Simulation summary

compound & space group & case & functional & share of κ$_{lat}$ due to interband phonon tunnelling at 300 K (r2SCAN, Boltzmann equation, mass substitution on one element) [%] & r2SCAN BTE 4ph share of heat-carrying phonon scattering at T = 300 K with mass substitution on one element [%] & mean free path Λ$_{50}$ at which the normalized cumulative κ$_{lat}$ reaches 0.5 (r²SCAN BTE, one element's mass modified, T = 300 K) [nm] & a-axis lattice thermal conductivity κ$_{lat}$ at 300 K with mass substitution on one element (r2SCAN, phonon BTE) [W m-1 K-1] & phonon thermal conductivity along the b axis at T = 300 K from r²SCAN Boltzmann transport calculations with the mass of one atomic species modified [W m-1 K-1] & c-axis lattice thermal conductivity at 300 K from the Boltzmann transport equation in r2SCAN with the atomic mass of one element altered [W m-1 K-1] \\
\hline
PtSiSb & Pbca, orthorhombic & temperature: 300, mass of: Si, mass: 122.0 & Boltzmann equation in r²SCAN, with Si's mass set to 122 & 1.07 & 3.0 & 98.4 & 12.62 & 10.27 & 8.41 \\
chalcopyrite CuGaTe2 & I-42d & temperature: 300, mass of: Ga, mass: 27.0 & Boltzmann equation in r²SCAN+rVV10, with Ga's mass set to 27 & 1.13 & 15.9 & 178.6 & 12.53 & 12.53 & 11.87 \\
cubic AlLiK$_2$F$_6$ & Fm-3m, cubic & temperature: 300, mass of: Li, mass: 1.0 & Boltzmann equation in r²SCAN, with Li's mass set to 1 & 10.80 & 20.1 & 16.1 & 3.67 & 3.67 & 3.67 \\
ordered MgSe$_{0.75}$S$_{0.25}$ & R3m, rhombohedral & temperature: 300, mass of: Se, mass: 32.1 & Boltzmann equation in r²SCAN, with Se's mass set to 32.1 & 1.05 & 12.7 & 72.3 & 25.84 & 25.84 & 22.93 \\